Crystal; Space group; Case; Theory; Volume per atom [Å³/atom]
FeRu3Al12; Amm2; -0.75% biaxial strain in the (001) plane; SevenNet-0 (machine-learned potential); 16.5
discandium carbide; P-3m1; -; CHGNet 0.3.0 (machine-learned potential); 18.0